Computed values

HSE06 hybrid DFT run on Li8Bi2PdO10 [C2/m], (20-5) surface, ending in Li8Bi2PdO10 over Li8Bi2PdO10, from the bulk band edges finished: valence band maximum below the vacuum level = 6.28 eV
r2SCAN meta-GGA run on N4 Ti3 V1 (210) surface [Pm-3m], terminated by TiVN2 over Ti2N2 finished: work function φ = 3.19 eV